DFT results

W self-diffusion along the Σ3 (110) twist grain boundary in bcc W | r2SCAN (remark: this method missed its lab check) | vacancy formation energy of W: 3.12 eV | W self-interstitial formation energy: 8.97 eV